First-principles data

- α-quartz SiO2 (P3221), Al on Si's site next to interstitial Li, charge 0, C2 symmetry, local vibrational mode: the only one, mostly of atoms other than the defect's Al, in a phonon gap: DFT-r2SCAN (remark: its lab check passed, but had no case like this) harm. freq. 1018 cm^-1
- silicon, Ge_Si–N_i center, charge 0, Cs symmetry, local vibrational mode: the highest of 3 found about its light atoms: RPBE at r2SCAN's lattice (remark: further local modes may be missing) harmonic frequency calculated in the 64-atom host supercell with one k-point 876 cm^-1